First-principles data

Within vdW-DF-cx, BaSrZr2O6 (Cmmm) (remark: doubtful: it includes the strain energy of another functional's geometry) is found to have an energy relative to the I-42m phase of 9.14 meV per atom.